| formula | space group | functional | result |
|---|---|---|---|
| CsPb(BF4)Br2 | P-4m2 | r2SCAN+rVV10 | electron effective mass for density of states calculations 2.2 m_0; conduction-band effective DOS at room temperature 8.4e+19 cm⁻³; CB1–CB2 separation 0.22 eV; hole effective mass 0.52 m_0; valence band DOS mass 1.0 m_0; effective density of states at the valence band edge at room temperature 2.6e+19 cm⁻³ |
| TlAcTeO6 | P-31c | r²SCAN | electron effective mass for density of states calculations 0.42 m_0; conduction-band effective DOS at room temperature 6.8e+18 cm⁻³; CB1–CB2 separation 0.87 eV; hole effective mass 6.0 m_0; valence band DOS mass 15 m_0; effective density of states at the valence band edge at room temperature 1.4e+21 cm⁻³ |
| EuAl2O(BO3)2 | R32, #155 | r²SCAN | electron effective mass for density of states calculations 0.35 m_0; conduction-band effective DOS at room temperature 5.2e+18 cm⁻³; gap to the next-higher conduction band in the same spin channel 1.99 eV; separation between E_c↑ and E_c↓ 0.11 eV; energy offset ΔE to the next same-spin valence band 0.00 eV |
| Cs2(SH)I | P21/m, #11 | r2SCAN+rVV10 | electron effective mass for density of states calculations 0.59 m_0; conduction-band effective DOS at room temperature 1.1e+19 cm⁻³; CB1–CB2 separation 0.24 eV; hole effective mass 4.0 m_0; valence band DOS mass 6.5 m_0; effective density of states at the valence band edge at room temperature 4.2e+20 cm⁻³ |